DFT results

Task: estimate the HSE06 result for neutral V<sub>Rb</sub> in ordered RbMg<sub>0.5</sub>Cd<sub>0.5</sub>F<sub>3</sub> (P4/mmm) (calculated in a cell of 40 atoms) (remark: doubtful).
Answer: net magnetic moment of the simulation cell (spin only) 1 Bohr magnetons